Formula; Symmetry; Case; Method; Calculated minimum direct band gap [eV]
Cs2PdHgBr6; No. 139; -3% [100] uniaxial strain; GW (G₀W₀@PBEsol); 2.210